- La2Zn3Al6 intermetallic (P31m), Hf_La, 1 out of 6: DFT (r2SCAN) substitutional energy 2.01 eV
- Sr2TaN3 (strontium tantalum nitride) (C2/c), As_N (site 1 of 4), 1 out of 12: hybrid DFT (HSE06) substitutional energy 1.35 eV
- Ru2NiAg intermetallic (Cmmm), In_Ru, 1 out of 18: r²SCAN+SOC (remark: doubtful: it includes the strain energy of another functional's geometry) substitutional energy -1.30 eV
- YSc3In3N7 (yttrium scandium indium nitride) (Cm), Sn_In (site 2 of 3), 1 out of 9: r²SCAN+D3(BJ) substitutional energy 1.30 eV
- Cu2ZrTe3 (copper zirconium telluride) (C2/m), Br_Te (next to 2 Cu and 2 Zr), 1 out of 12: MACE-MPA-0 (machine-learned potential) substitutional energy -0.28 eV
- Rb2TeO2F4 (I4/m), Cs substituting for Rb, 1 in 8: r²SCAN+D3(BJ)-ATM substitutional energy -0.01 eV
- bixbyite yttrium(III) oxide, Ce_Y (site 1 of 2), 1 out of 16: MACE-MPA-0 (machine-learned potential) substitutional energy -0.07 eV
- ZB indium(III) arsenide, Ag_In, 1 out of 16: vdW-DF3-opt1 (remark: doubtful: it includes the strain energy of another functional's geometry) substitutional energy 1.52 eV
- AgGaO2 (Pna21), Ge substituting for Ga, 1 in 8: BEEF-vdW (remark: doubtful: it includes the strain energy of another functional's geometry) substitutional energy 0.50 eV
- anti-bixbyite magnesium nitride, Ge_Mg, 1 out of 24: vdW-DF-cx (remark: doubtful: it includes the strain energy of another functional's geometry) substitutional energy 3.04 eV
- AgHg2GaTe4 (silver mercury gallium telluride) (I-42m), Cd_Hg, 1 out of 8: hybrid DFT (HSE06) (remark: doubtful: it includes the strain energy of another functional's geometry) substitutional energy -0.62 eV
- MgCo3O6 (C2/m), Ni substituting for Co (site 1 of 2), 1 in 9: DFT (PBEsol) substitutional energy 0.61 eV
- La2Au3Cu intermetallic (Pmm2), Cd_Au (next to 3 Au), 1 out of 12: MACE-MPA-0 (machine-learned potential) substitutional energy 0.66 eV
- L10 titanium aluminide, Ag_Al, 1 out of 16: DFT (PBEsol) substitutional energy 0.74 eV
- TaS2 (tantalum(IV) sulfide) (R-3m), Ag_Ta, 1 out of 8: HSE06+D3(BJ) substitutional energy 4.75 eV
- NbIr3 (Pm-3m), Cu substituting for Nb, 1 in 8: DFT (r2SCAN) substitutional energy 3.34 eV
- wurtzite magnesium telluride, Y_Mg, 1 out of 24: DFT (r2SCAN) substitutional energy 0.82 eV
- Nb2AsP (Pc), Hf_Nb (next to 1 As and 5 P), 1 out of 16: hybrid DFT (HSE06) (remark: doubtful: it includes the strain energy of another functional's geometry) substitutional energy -0.06 eV
- Bi2Pd intermetallic (Fm-3m), Sb_Bi, 1 out of 16: DFT (PBEsol) substitutional energy -0.02 eV
- Zr2PdAl3 intermetallic (R-3m), Hf_Zr, 1 out of 8: hybrid DFT (HSE06) substitutional energy 0.22 eV
- Hf2ZrTiN4 (hafnium zirconium titanium nitride) (P4/mmm), O_N (next to 4 Hf and 2 Zr), 1 out of 16: r²SCAN+rVV10 substitutional energy -1.01 eV
- YPd6Sb4 (yttrium palladium antimonide) (P-6m2), Bi_Sb (6-fold site), 1 out of 12: DFT (PBEsol) substitutional energy 0.60 eV
- Ca3Pt8In (Cm), Sc substituting for Ca (next to 4 Ca and 12 Pt), 1 in 9: hybrid DFT (HSE06) substitutional energy 0.02 eV
- AuIn2 (Fm-3m), W substituting for Au, 1 in 8: DFT (r2SCAN) substitutional energy 3.28 eV
- Li2SnGeS4 (Cm), Sb_Ge, 1 out of 4: hybrid DFT (HSE06) substitutional energy 1.94 eV
- Pb2Sn4Se5Te (P3m1), Sb_Sn (site 2 of 4), 1 out of 12: PET-OMat-S (machine-learned potential) substitutional energy 0.77 eV
- SnGe2Se2Te (P3m1), Ga substituting for Ge (site 2 of 4), 1 in 12: r²SCAN+SOC (remark: doubtful: it includes the strain energy of another functional's geometry) substitutional energy -0.16 eV
- B20 nickel monosilicide (P213), Mg_Si, 1 out of 16: MS-PBEl (remark: doubtful: it includes the strain energy of another functional's geometry) substitutional energy -0.69 eV
- chalcopyrite magnesium silicon phosphide, Ag_Mg, 1 out of 10: hybrid DFT (HSE06) (remark: doubtful: it includes the strain energy of another functional's geometry) substitutional energy 2.40 eV
- Sc2NbSi2 (scandium niobium silicide) (P4/mbm), W_Nb, 1 out of 6: r²SCAN+SOC substitutional energy 0.59 eV
- La2VIr4Si3 (lanthanum vanadium iridium silicide) (P-4m2), Ge_Si (5-fold site), 1 out of 9: DFT (PBEsol) (remark: doubtful: it relaxed to a cell whose proportions differ from the given one's by over 8%) substitutional energy 0.69 eV
- Ba3Si2As4 (C2/c), Sb_As (next to 2 Si), 1 out of 16: hybrid DFT (HSE06) substitutional energy 0.60 eV